| Crystal | Space group | Functional | Remark | Heat of formation [eV per atom] | experiment |
|---|---|---|---|---|---|
| 2H-WSe2 | P63/mmc | PET-OMat-S+D3(BJ) (machine-learned potential) | - | -0.56 | formation enthalpy = -0.6402 eV/atom (298 K) |
| FeCo<sub>2</sub>Ir<sub>6</sub> | P-31m | SevenNet-l3i5 (machine-learned potential) | not the ground state | 0.00 | - |
| Ti<sub>4</sub>Cu<sub>3</sub>Hg | I4/mmm | BEEF-vdW | - | 0.07 | - |
| Ti<sub>2</sub>Pd<sub>2</sub>InGa | P-6m2 | rVV10 | doubtful: it includes the strain energy of another functional's geometry | -0.45 | - |
| VNi<sub>5</sub> | F-43m | RPA@PBEsol | doubtful: it includes the strain energy of another functional's geometry | 0.02 | - |
| SrLa2HfO6 | R-3 | WC | - | -3.49 | - |
| CaRh<sub>3</sub>Sn<sub>2</sub> | P6mm | r²SCAN | - | -0.61 | - |
| RbK2NaI4 | P2/m | LDA | - | -1.68 | - |